Computed values

According to DFT-LDA, MgSn2Zn9O12 in P31m (remark: doubtful: it includes the strain energy of another functional's geometry) has a mixing enthalpy with respect to P3m1 MgZn3O4 and P3m1 SnZn3O4 of 22.68 meV/atom.